First-principles data

[DFT-r2SCAN] diffusion of Zn along the fcc Cu Σ5 (210)[001] symmetric tilt GB (remark: this method missed its lab check; may depend on the cell's width): Zn–V pair migration energy along [001] (Cu sites) = 0.52 eV, zinc interstitial or interstitialcy migration barrier in the [1-20] direction = 0.91 eV